Computed values

PET-OMAD-S+D3(BJ) (machine-learned potential) predicts that an atomically thin sheet of TaMoReS6 (No. 8) (2 layers thick) has a cleavage energy of 0.91 J/m2. AM05 gives a neutral As vacancy (site 6 of 6) in Ga5Al3As6Sb2 (Pm) (32-atom cell) (remark: doubtful) a net spin moment of the cell of 0.332 μB and a largest spin moment on one atom of 0.040 μB. HSE gives Mn substituting for Fe (MnFe) in Mg2FeTaO6 (No. 146) (substituted fraction x = 1/4) (remark: not the ground state; doubtful: the cell isn't fully relaxed) a substitution energy of -0.06 eV. r²SCAN predicts that Fe4Pd3Pt2 (No. 44) (remark: doubtful: the cells may differ in a second way, such as a distortion that only some of them made, so their differences needn't come from the stated change) has a mean distance to the nearest neighbour of 2.573 Å, a lattice constant a of 3.897 Å, a lattice constant b of 8.163 Å, a lattice constant c of 7.930 Å, a mean distance from Pd to its 12 nearest neighbours of 2.717 Å and a mean distance from Pt to its 12 nearest neighbours of 2.710 Å. HSE predicts that a film with its surfaces parallel to the (11-20) planes of SrCuAs (ca. 8 Å thick, in the ordered crystal's own setting) has a computed band gap of 0.91 eV. r²SCAN gives CoPtNi2 (No. 119) (remark: doubtful) a density of states within about 0.4 eV of the Fermi level of 0.957 states/eV per atom. GAM predicts that the (110) face of TiW2CrN2 (No. 99) (4.2 Å thick film) (remark: doubtful: it includes the strain energy of another functional's geometry) has a surface energy of 2.18 J/m2. DFT-LDA gives the (010) surface of In2B2PAs3 (Cm) (3.7 Å film) an electron affinity of 4.19 eV. r²SCAN gives a neutral Ga vacancy defect (VGa) (site 3 of 6) in InGa6AsSb6 (No. 1) (supercell of 42 atoms) a mean outward shift of the defect site's first shell of neighbours of -0.259 Å and a largest shift of a host atom of 0.309 Å. HISS+SOC predicts that the (101) face of tetragonal HfO2 (11.7 Å thick film) has an electron affinity of 1.64 eV. Experiment gives HfO2 (phase not stated) an electron affinity of 2.5 eV. SevenNet-0 (machine-learned potential) gives Hf3TiP4 (No. 156) a bulk modulus of 125 GPa. HSE predicts that the (001) face of MgHgO2 (No. 15) (5.3 Å thick film) has an electron affinity of 2.71 eV. BLYP predicts that the (100) face of matlockite-type BaFI (4.6 Å thick film) has an electron affinity of 2.16 eV. revTPSS gives Zr3Nb3Au2 (R32) (remark: doubtful: it includes the strain energy of another functional's geometry) a formation energy of -0.26 eV/atom. HSE predicts that the (100) surface of Rb2MgCl2Br2 (I4/mmm) (5.0 Å film) has an electron affinity of 1.57 eV. PET-OMat-S (machine-learned potential) gives Zr3Pt3ZnAl2 (No. 38) (remark: without LO-TO splitting) a highest zone-center phonon of 312 cm-1. r²SCAN predicts that V2Co5Ni (No. 139) (remark: doubtful) has a magnetic moment of 0.34 μB/atom. HSE12 gives an atomically thin sheet of Mg2VI6 (No. 162) (2 layers thick) an ionization potential of 6.88 eV. r²SCAN predicts that a neutral Cs vacancy defect (VCs) in CsSbCl6 (No. 148) (supercell of 32 atoms) has a mean outward shift of the defect site's first shell of neighbours of -0.017 Å and a largest shift of a host atom of 0.074 Å. r²SCAN gives Sn substituting for In (SnIn) (next to 2 In and 8 Sb) in In6AsSb5 (No. 99) (substituted fraction x = 1/12) (remark: doubtful: the result may have an error that comes from the set-up or the analysis) a mean distance from the doped site to its 10 nearest neighbours of 3.384 Å. r²SCAN gives a neutral Pb vacancy defect (VPb) in MgPb2SnS4 (No. 2) (supercell of 32 atoms) a mean outward shift of the defect site's first shell of neighbours of 0.067 Å and a largest shift of a host atom of 0.386 Å. r²SCAN predicts that ZrWGe (No. 62) has a lattice constant a of 7.027 Å, a lattice constant b of 3.581 Å, a lattice constant c of 8.325 Å, a density of 11.02 g/cm³, a mean distance to the nearest neighbour of 2.646 Å and a shortest distance between two atoms of 2.591 Å. r2SCAN+rVV10 predicts that a neutral P vacancy defect (VP) (site 1 of 3) in In8P3As4Sb (No. 160) (relative to the pure elements, supercell of 48 atoms) (remark: doubtful: it includes the strain energy of another functional's geometry) has a formation energy of 2.84 eV. DFT-LDA gives the (100) face of La2OSe2 (No. 36) (8.3 Å thick film) an electron affinity of 2.91 eV. r²SCAN gives neutral C at an interstitial site (C_i) in Ti4SbN2S (No. 187) (relative to the pure elements, supercell of 32 atoms) a formation energy of 3.46 eV. r²SCAN predicts that TaNb7Ru (Imm2) has a density of 9.888 g/cm³, a mean distance to the nearest neighbour of 2.796 Å, a lattice constant a of 3.270 Å, a lattice constant b of 9.769 Å, a lattice constant c of 9.801 Å and a mean distance from Ta to its 8 nearest neighbours of 2.840 Å. HISS gives MnNiAl2 (No. 123) a computed band gap of 0.00 eV. r²SCAN predicts that AgIn5 (No. 123) has a lattice constant a of 3.240 Å, a lattice constant c of 13.92 Å, a density of 7.749 g/cm³, a mean distance to the nearest neighbour of 3.130 Å and a shortest distance between two atoms of 3.019 Å. r²SCAN gives the (010) face of Mo2Si3Ge (No. 38) (9.1 Å thick film) a mean distance to the nearest neighbour of 2.544 Å, a distance between the film's outermost nuclei of 7.195 Å and a shortest distance between two atoms of 2.506 Å. MS1 gives a neutral Ba vacancy defect (VBa) (18-fold site) in Ba3In3Ga2 (No. 194) (relative to the pure elements, supercell of 32 atoms) (remark: doubtful: it includes the strain energy of another functional's geometry) a formation energy of 1.74 eV. GGA-PBEsol predicts that Al substituting for W (AlW) in tetragonal WO3 (No. 130) (substituted fraction x = 1/8) (remark: doubtful: the cell isn't fully relaxed) has a net spin moment of the cell of 3 μB and a largest spin moment on one atom of 0.804 μB. r²SCAN predicts that Ti substituting for Lu (Ti_Lu) in scheelite-type LuVO4 (substituted fraction x = 1/4) has a net spin moment of the cell of 1 μB and a largest spin moment on one atom of 0.715 μB.